Q: What does PBE give for Be3ZnSTe3 in R3m, rhombohedral?
A: The formation enthalpy is -0.46 eV atom⁻¹.

Task: estimate the PET-OMAD-S (machine-learned potential) result for Pb5S4Se in Immm.
Answer: Voigt–Reuss–Hill shear modulus 24.39 GPa, Young's modulus E in the Hill approximation 63.36 GPa, isotropic Poisson ratio (VRH) 0.299, polycrystalline longitudinal sound velocity 3.289 km/s, shear sound speed (polycrystalline) 1.762 km/s and elastic Debye temperature θD 197.1 K

Task: estimate the PBE result for the CdSiCTe (11-20) surface in P3m1, trigonal (slab thickness = 7.7 Å).
Answer: EA 4.06 eV

Q: What does PBE give for a neutral missing In atom (v_In) (site 2 of 3) in In5AlSb6 in Pmm2, orthorhombic (vs. pure elements, 24 atoms/cell) (remark: doubtful: it includes the strain energy of another functional's geometry)?
A: The defect formation energy is 1.66 eV.

Task: estimate the PBEsol+D3(BJ) result for the wurtzite AlSb (11-20) surface (slab thickness = 13.0 Å).
Answer: ionization potential 5.01 eV
Measurements on AlSb (F-43m) find an ionisation energy of 5.2 eV.

Task: estimate the HSE06@PBE result for the CdZnSe2 (11-20) surface in P3m1, trigonal (slab thickness = 6.2 Å).
Answer: EA 3.62 eV

Q: What does PBEsol give for neutral C on the Si site (C_Si) (site 4 of 5) in SnSi5C6 in P3m1, trigonal (48-site supercell)?
A: The average outward displacement of the defect's nearest neighbors is -0.192 Å and the largest host-atom relaxation distance is 0.251 Å.

Q: What does LDA give for the InAlPAs (11-20) surface in R3m, rhombohedral (slab thickness = 6.1 Å)?
A: The calculated minimum direct energy gap is 0.584 eV.

Q: What does PBEsol give for Si6CGe5 in Cm?
A: The density of states N(E) averaged over approximately EF ± 0.4 eV is 0.093 states/eV per atom.

Q: What does PBEsol give for a two-dimensional structure of CdCl2-type MnCl2 (2-layer-thick film) (remark: not the ground state)?
A: The ionization potential is 6.22 eV.

Q: What does PBE give for the (11-20) surface of AgZn3 in P-6m2 (8.6 Å film) (remark: doubtful)?
A: The density of states N(E) averaged over approximately EF ± 0.2 eV is 0.318 states/eV per atom.

Task: estimate the rSCAN result for the Hg2MgSeTe2 (100) surface in I-4m2, tetragonal (slab thickness = 6.9 Å).
Answer: calculated E_gap 1.03 eV

Q: What does PBE give for the MgGeN2 (11-20) surface in P3m1, trigonal (slab thickness = 4.9 Å)?
A: The surface energy is 1.25 J m⁻².

Task: estimate the PBE result for ScTaO4 in Cmc21, orthorhombic.
Answer: unit cell dimension a 3.751 Å, unit-cell parameter b 15.92 Å, lattice constant c 5.265 Å, mass per unit volume 6.127 g cm⁻³, nearest-neighbor distance averaged over all atoms 1.970 Å and average distance from Ta to its 6 nearest neighbors 2.003 Å

Q: What does SCC-DFTB (tight binding) give for the Ag (100) surface in C2/m, monoclinic (slab thickness = 7.3 Å)?
A: The calculated E_gap is 0.00 eV.
When bulk Ag (Fm-3m) is measured, the band gap is 0 eV (a metal, no gap).

Q: What does PBE give for LiAg3Br4 in C2/m, monoclinic?
A: The unit cell dimension a is 13.56 Å, the unit-cell parameter b is 4.085 Å, the lattice constant c is 7.100 Å, the mass per unit volume is 5.573 g cm⁻³, the nearest-neighbor distance averaged over all atoms is 2.860 Å and the β (conventional cell) is 99.94 deg.